Simulation summary

DFT (r2SCAN) run on L11 PdAg in R-3m finished: formation energy = -0.08 eV per atom
DFT (LDA) run on Ca₃YTe₄ in Pm-3m, no. 221 finished: formation energy = -1.64 eV per atom
DFT (r2SCAN) run on ZrGa₂ in Fd-3m, no. 227 finished: formation energy = -0.55 eV per atom
DFT (r2SCAN) run on chalcopyrite MgSnAs₂ finished: formation energy = -0.41 eV per atom
r2SCAN+rVV10 run on SrSnP in P4/nmm, no. 129 finished: formation energy = -0.89 eV per atom
vdW-DF-cx run on CuBO₂ in R-3m, no. 166 finished: formation energy = -1.16 eV per atom
DFT (r2SCAN) run on ordered Ga₀.₂Al₀.₈ in Cmcm, no. 63 finished: formation energy = 0.03 eV per atom
DFT (r2SCAN) run on two-layer pseudowollastonite (calcium metasilicate) in C2/c, no. 15 finished: formation energy = -3.26 eV per atom; vs expt.: formation enthalpy = -1578 kJ/mol (α, pseudowollastonite, 298 K)
hybrid DFT (HSE06) run on KLuO₂ in R-3m, no. 166 finished: formation energy = -2.82 eV per atom
DFT (r2SCAN) run on RbIrSi in P4/nmm, no. 129 finished: formation energy = -0.48 eV per atom
DFT (r2SCAN) run on K₂YScO₄ in C2/m, no. 12 finished: formation energy = -3.00 eV per atom
DFT-PBEsol run on NaMg₂RhPd₂ in P4/mmm, no. 123 finished: formation energy = -0.35 eV per atom
r2SCAN+rVV10 run on Na₂HgS₂ in P2₁/c, no. 14 finished: formation energy = -0.91 eV per atom
DFT (r2SCAN) run on Li2BaPt2 in I4/mmm finished: formation energy = -0.63 eV per atom
DFT (r2SCAN) run on thorium nitride fluoride (ThNF) in P4/nmm, no. 129 finished: formation energy = -3.13 eV per atom
DFT (r2SCAN) run on rubidium pyroselenite (Rb₂Se₂O₅) in P1, no. 1 finished: formation energy = -1.34 eV per atom
r2SCAN+rVV10 run on Pb₆Sn in R-3m, no. 166 finished: formation energy = 0.03 eV per atom
DFT (r2SCAN) run on LiAg(SO₄)₂ in P2₁/c, no. 14 finished: formation energy = -1.27 eV per atom
r2SCAN+rVV10 run on β-stannous tungstate finished: formation energy = -2.02 eV per atom; vs expt.: SnWO4 (phase not stated): formation enthalpy = -1163 kJ/mol (298 K)
r2SCAN+D4 run on scandium(III) chloride (ScCl₃) in R-3, no. 148 finished: formation energy = -2.50 eV per atom; vs expt.: formation enthalpy = -225.44 kcal/mol (298 K, solution calorimetry)
DFT (r2SCAN) run on LaB3C3 in Amm2 finished: formation energy = -0.23 eV per atom
DFT (r2SCAN) run on CeP₂O₇ in Pca2₁, no. 29 finished: formation energy = -2.79 eV per atom
r2SCAN+rVV10 run on TlSbS2 in R-3m finished: formation energy = -0.37 eV per atom
DFT (r2SCAN) run on ThSbTe in P4/nmm, no. 129 finished: formation energy = -1.22 eV per atom